We ran r²SCAN on Au3 In1 Sb2 (I4/mmm) and found that its bulk modulus B is 79 GPa.

We ran r²SCAN on the (100) surface of Cu2 O4 Pd1 (C2/m) (slab: large) and found that its r²SCAN adsorption energy of F is 2.27 eV.

We ran r2SCAN+U+rVV10 on CoHPO3 (R-3) (remark: the magnetic order is undecided) and found that its maximum atomic magnetic moment μ_max is 2.63 Bohr magnetons, its saturation magnetization is 0.00 T and its energetic preference for ferromagnetism over the lowest-lying alternative ordering is 0.0 meV per magnetic atom.

When Sc2BiTe (Pbcm) is calculated with r2SCAN+rVV10, the atomic volume is 26.5 Å^3/atom.

When C15 Ge1 Si14 (Cm) is calculated with r2SCAN+rVV10, the calculated energy gap is 2.28 eV.

We ran r²SCAN on Al1 Ga1 Ge1 Ru2 (I4₁/amd) and found that its formation energy is -0.48 eV atom⁻¹.

When the (012) surface of sylvanite (AgAuTe₄) is calculated with r2SCAN+rVV10, the surface energy is 0.47 J m⁻².

When Bi4 La2 O9 (C2) is calculated with HSE, the calculated energy gap is 2.46 eV.

We ran r2SCAN+rVV10 on Ag13Cu4Te3I15 (Pmm2) and found that its crystallographic density Dx is 5.87 g/cm^3, its energy relative to competing phases is 75 meV/atom, its crystal binding energy relative to isolated atoms is 2.65 eV atom⁻¹ and its DOS at EF is 0.47 per eV per atom.

When Al2GeO5 (Pnma) is calculated with r²SCAN, the bulk modulus B is 162 GPa.

We ran r²SCAN on Al8 La7 O24 Sr1 (Pm-3m) and found that its formation energy is -3.54 eV atom⁻¹.

When O2 Rb1 Y1 (P6₃/mmc) is calculated with r2SCAN+rVV10, the formation energy is -3.02 eV atom⁻¹.

When Si4 Sr1 Y3 (Cmcm) is calculated with r2SCAN+rVV10, the atomic volume is 22.8 Å^3/atom.

When the (102) surface of W4ReB2P (I4/mcm) is calculated with r²SCAN, the work function φ is 4.64 eV.

We ran r²SCAN on La9 Ni38 (R-3m) (remark: the magnetic order is undecided) and found that its net magnetization is 0.24 μB/atom.

When Ge1 Mn2 S4 (I-4) is calculated with r²SCAN, the formation energy is -0.80 eV atom⁻¹.

When Ga17 N3 O21 (Cm) is calculated with r2SCAN+rVV10, the bulk modulus B is 205 GPa.

We ran r²SCAN on Li2HfO3 (Cmmm) and found that its calculated energy gap is 4.63 eV.

When ThGe (Fm-3m) is calculated with r²SCAN, the formation energy is -0.92 eV atom⁻¹.

When Ag5 Pd4 (I4/mmm) is calculated with r²SCAN, the formation energy is -0.07 eV atom⁻¹.

We ran r²SCAN on Al7 O10 (C2/m) and found that its net magnetization is 0.00 μB/atom.

We ran r²SCAN on the (001) surface of Sc2ZrN (Immm) and found that its work function φ is 3.27 eV.

When ordered Cs₂Ba₀.₅Ca₀.₅H₄ (P4/nmm) is calculated with r²SCAN, the bulk modulus B is 14 GPa.

We ran DD-r2SCANH with spin-orbit coupling on Al4 Cu5 Li1 Mg3 Se16 Zn4 (P1) and found that its calculated energy gap is 2.43 eV.